Computed values

Calculations on the reaction HF(g) → HF(surface, split or whole) on β-Si3N4(0001) with 1.3 HF/nm² adsorbed on a surface initially bearing 6.0 F/nm² and 6.0 NH/nm² (cell area 1.50 nm²) with RPBE//r2SCAN+rVV10 (remark: not checked against measurements; a rebuilt layer, which a real surface needn't reach) yield a mean reaction energy (from zero up to this coverage) of -0.59 eV and a mean reaction energy (from 0.7 per nm² up to this coverage) of -1.16 eV.
Calculations on the reaction PH3(g) + Cl* → PH2* + HCl(g) (exchange with a surface group; the molecule's H atom bonds to the surface group's Cl atom, and the rest of the molecule stays on the surface) at a surface Ga atom on otherwise clean GaAs(001) c(4×4)α (H on a neighbouring As, middle dimer of its block, 1.28 nm² cell) with r2SCAN+rVV10 yield a zero-point correction to the activation barrier (from the adsorbed state) of -0.12 eV, a zero-point correction to the transition-state energy (relative to the separated reactants) of -0.05 eV, a zero-point correction to the adsorption energy before reaction of 0.07 eV and a zero-point correction to the reaction energy (from the separated reactants to the separated products) of -0.03 eV.
Calculations on an O atom (bonded to 3 In and 1 Zn; 2.53 Å from the defect) at interstitial H (charge -1; as H on metal; nearest metals In at 1.9 Å, In at 2.0 Å, Zn at 2.7 Å, In at 2.9 Å and In at 3.5 Å) in amorphous indium-zinc oxide (5:1 In:Zn) with HSE06 on r2SCAN geometries (remark: such values missed their lab check; a learned potential made the glass; usually not the lowest form at this charge; includes a lasting rearrangement of the glass) yield a quadrupole coupling C_Q of ¹⁷O of -2.27 MHz.
Calculations on a surface N atom (bonded to 2 H, and to C of the adsorbate; 2.0 Å above the adsorbate-free surface's top heavy atom) beside reacted CO2 (turned into CH2NO2 (with NH2 from the slab, on Hf)) on amine-functionalized monoclinic HfO2(001) bearing 3.8 bridging NH2 and 3.8 bridging OH groups per square nanometer (adsorption density 0.95 nm⁻²) with HSE06 ΔSCF on r2SCAN+rVV10 geometries (remark: its lab check passed, but had no case like this; the surface is metastable, as it has a lower form; other products may be lower) yield a core-level N 1s binding energy (from the vacuum level of the adsorbate-free surface, calibrated to one measured line) of 405.14 eV.
With rev-vdW-DF2, we obtain for MoO2Br2 adsorbed on Si-terminated tetragonal MoSi2(112) precovered with 5.6 I per nm² (1.24 nm² cell) (remark: this method missed its lab check on clean surfaces; the surface itself rearranges; the layer rearranges into a higher form than its reference, and a lower one may exist; an adsorbed state may be short-lived; the search may have missed a lower arrangement of the layer) a change in adsorption energy from the clean surface (positive if weaker) of 0.72 eV.
Calculations on gaseous Cr(CO)4(NH3)⁺ (quartet, cation of: amminetetracarbonylchromium) with ωB97X-D3(BJ) (remark: a ground state's spin is unsure) yield a Cr-C distance (center to ligand) of 2.026 Å, a Cr-N distance of 2.213 Å, a smallest C-Cr-C angle of 88 degrees, a largest C-Cr-C angle of 161 degrees, a smallest C-Cr-N angle of 99 degrees and a largest C-Cr-N angle of 100 degrees.
Calculations on the reaction AlCH3(g) → AlCH3* (adsorption of a growth species) on H-covered InN(000-1) (H on three top atoms in four, 1.30 nm² cell) with HSE06-D3(BJ)//r2SCAN+rVV10 (remark: not checked against measurements; a bond of the slab itself opens; its electronic state is in doubt) yield an adsorption energy (negative if bound) of -2.30 eV.
With harmonic transition-state theory on r2SCAN+rVV10//rev-vdW-DF2, we obtain for the reaction Zr(CH3CH(CH2)CH3)I3* → ZrI3* + CH3CH(CH2)CH3* on Al-terminated D023-ZrAl3(110) (remark: the same calculation in rev-vdW-DF2 missed its lab check on barriers; close to its periodic image, so may depend on the cell's size) a log10 of the forward rate constant in s⁻¹ (200 °C) of 5.5, a log10 of the forward rate constant in s⁻¹ (300 °C) of 6.8, a log10 of the forward rate constant in s⁻¹ (400 °C) of 7.7 and a log10 of the backward rate constant in s⁻¹ (300 °C, per site at unit coverages) of 7.5.